Simulation summary

Q: What does r2SCAN meta-GGA give for the (110) surface of SrCa2Au3 (P4/mmm) (12.9 Å film)?
A: The work function Φ is 2.75 eV.

Task: estimate the DFT-LDA result for the (10-10) surface of Sc3AgAl3Ge2 (P-62m, #189) (17.5 Å thick layer).
Answer: work function Φ 3.40 eV

Task: estimate the r2SCAN meta-GGA result for the (10-10) surface of ZnIr2Sn2 (P-3m1) (11.3 Å film).
Answer: work function Φ 4.64 eV

Q: What does HISS give for a (10-10) film of MgZrAl (about 14 Å thick (on the ordered crystal's own axes), with Si for the outermost Al)?
A: The work function Φ is 3.94 eV.

Task: estimate the GAM result for a slab cut parallel to the (0001) plane of Au2In3 (thickness ≈ 13 Å, Sn substituted for the outermost In).
Answer: work function Φ 3.89 eV

Task: estimate the r2SCAN meta-GGA result for a slab cut parallel to the (001) plane of Pt6Ni2Al (film thickness ~8 Å, plane indexed on the ordered lattice, Ir replacing the outermost Pt atoms) (remark: doubtful).
Answer: work function Φ 5.11 eV

Task: estimate the DFT-LDA result for the (1 1 0) surface of TiPd2Zn3 (P4mm, #99) (4.5 Å thick layer) (remark: doubtful).
Answer: work function Φ 4.26 eV

Q: What does DFT (PBEsol) give for the (11-20) surface of ScInO (R-3m, #166) (10.3 Å thick layer)?
A: The work function Φ is 3.11 eV.

Task: estimate the HSE06 hybrid DFT result for the (0 1 0) surface of TiTaW2 (Imm2, #44) (6.8 Å thick layer).
Answer: work function Φ 4.87 eV

Q: What does r²SCAN+SOC give for the (11-20) surface of Hf3RhS6 (R-3, #148) (9.1 Å thick layer)?
A: The work function Φ is 5.05 eV.

Q: What does DFT (PBEsol) give for the (11-20) surface of DyCuSn (P63mc, #186) (4.5 Å thick layer)?
A: The work function Φ is 3.81 eV.

Q: What does r²SCAN+SOC give for the (1 0 0) surface of ZrAu2Al2 (P4/nmm, #129) (6.1 Å thick layer)?
A: The work function Φ is 4.44 eV.

Q: What does r2SCAN meta-GGA give for the (1 1 0) surface of Zr3Co2Cu (P4/mmm, #123) (4.5 Å thick layer)?
A: The work function Φ is 3.72 eV.

Q: What does r2SCAN meta-GGA give for the (1 0 1) surface of Ti2MoGa2 (P4/mbm, #127) (12.1 Å thick layer)?
A: The work function Φ is 3.98 eV.

Q: What does HSE06 hybrid DFT give for the (11-20) surface of Mg7In2 (P-31m, #162) (8.3 Å thick layer) (remark: doubtful: the cells may differ in a second way, such as a distortion that only some of them made, so their differences needn't come from the stated change)?
A: The work function Φ is 3.61 eV.

Task: estimate the r2SCAN meta-GGA result for the (10-10) surface of Sc2Rh3Ga (P-3m1, #164) (7.6 Å thick layer).
Answer: work function Φ 3.76 eV